DFT results

amorphous InGaZnO₄ generated with a cooling rate of 3 K/ps, Ga atom (bonded to 4 O at 1.82 to 1.91 Å), quenched, defect-free, sample ID 7
functional: r2SCAN with semicore states
remark: such values missed their lab check; a learned potential made the glass
C_Q (e²qQ/h) of ⁷¹Ga: 15.2 MHz